We ran r2SCAN ΔSCF on r2SCAN+rVV10 geometries on a surface Ru atom (bonded to 9 Ru, and to O of the adsorbate; 1.2 Å below the adsorbate-free surface's top heavy atom) beside intact adsorbed EtCOOH on Ru(0001)-(2×2) with 0.25 ML of O in hcp sites (adsorbed at an areal density of 0.99/nm²) (remark: its lab check passed, but had no case like this) and found that its Ru 3d5/2 core-level binding energy relative to E_F (calibrated against one experimental peak) is 279.75 eV, its Ru 3d5/2 relative binding energy (substrate line set to zero) is -0.24 eV, its Ru 3d5/2 BE shift from the substrate line (initial-state part only) is -0.20 eV and its screening component of the substrate-referenced ruthenium 3d5/2 binding-energy shift is -0.04 eV.
When a surface Ru atom (bonded to H, 6 Al and 4 Ru; level with the adsorbate-free surface's top heavy atom) beside reacted dicobalt hexacarbonyl tert-butylacetylene (split into C10H9Co2O4 (on Al and Ru), 2 × CO (on Ru) and H (on Ru)) on clean (110)-oriented RuAl surface (adsorbed at an areal density of 1.00/nm²) is calculated with r2SCAN ΔSCF on r2SCAN+rVV10 geometries (remark: its lab check passed, but had no case like this; its calibration, in a metal, may not carry over; other products may be lower), the Ru 3d5/2 core-level binding energy relative to E_F (calibrated against one experimental peak) is 278.57 eV.